Formula; Theory; Remark; hop frequency per pathway in the easiest direction at 25 °C [s⁻¹]; hop frequency per pathway in the easiest direction at 100 °C [s⁻¹]; hop frequency per pathway in the easiest direction at 250 °C [s⁻¹]; hop frequency per pathway in the easiest direction at 400 °C [s⁻¹]
a single Co adatom on Cu(100) with Al in a quarter of its top layer; transition-state theory on RPBE with r2SCAN+rVV10's prefactor; "not checked against measurements; the added element's arrangement is assumed"; 36; 5900; 2e+06; 5.1e+07
a single Cu adatom on Ru(0001) with Mn in a quarter of its top layer; transition-state theory on PBEsol; "not checked against measurements; the added element's arrangement is assumed"; 1.8e+09; 7.3e+09; 3.7e+10; 9e+10